First-principles data

amorphous Ga-Zn mixed oxide with a molar Ga-to-Zn ratio of 5:1, Ga atom (bonded to 4 O; 3.28 Å from the defect) at interstitial H (charge -1; as H on metal; nearest metals Ga at 1.5 Å, Zn at 2.0 Å, Ga at 3.0 Å, Ga at 3.3 Å and Ga at 3.3 Å) / r2SCAN (remark: such values missed their lab check; a learned potential made the glass; usually not the lowest form at this charge; includes a lasting rearrangement of the glass) / quadrupole coupling C_Q of ⁷¹Ga 11.6 MHz / field-gradient asymmetry η 0.33
amorphous Ga2O3, Ga atom (bonded to 4 O; 3.95 Å from the defect) at interstitial H (charge -1; as H on metal; nearest metals Ga at 1.6 Å, Ga at 2.3 Å, Ga at 3.0 Å, Ga at 3.1 Å and Ga at 3.2 Å) / LAK on r2SCAN geometries (remark: such values missed their lab check; a learned potential made the glass; usually not the lowest form at this charge) / quadrupole coupling C_Q of ⁷¹Ga -19.9 MHz
amorphous Ga-Zn mixed oxide with a molar Ga-to-Zn ratio of 2:1, Ga atom (bonded to 4 O; 3.57 Å from the defect) at an O vacancy (charge +2; the missing O was bonded to 2 Ga and 1 Zn; nearest metals Zn at 2.6 Å, Zn at 3.0 Å, Ga at 3.1 Å, Ga at 3.2 Å and Ga at 3.6 Å) / r2SCAN (remark: such values missed their lab check; a learned potential made the glass) / quadrupole coupling C_Q of ⁷¹Ga -7.7 MHz / field-gradient asymmetry η 0.64
amorphous In-Ga mixed oxide with a molar In-to-Ga ratio of 1:5, Ga atom (bonded to 4 O; 3.64 Å from the defect) at an O vacancy holding one H (charge +1; as H on metal; the missing O was bonded to 1 In and 2 Ga; nearest metals Ga at 1.9 Å, Ga at 2.1 Å, In at 2.2 Å, Ga at 3.6 Å and Ga at 3.6 Å) / LAK on r2SCAN geometries (remark: such values missed their lab check; a learned potential made the glass) / quadrupole coupling C_Q of ⁷¹Ga 32.3 MHz
amorphous In-Ga-Zn-O (In:Ga:Zn = 2:3:1), Ga atom (bonded to 4 O; 2.90 Å from the defect) at interstitial H (charge +1; as a hydroxyl; nearest metals Ga at 2.4 Å, Ga at 2.5 Å, Ga at 2.9 Å, Ga at 2.9 Å and In at 3.4 Å) / HSE06 on r2SCAN geometries (remark: such values missed their lab check; a learned potential made the glass) / quadrupole coupling C_Q of ⁷¹Ga 26.1 MHz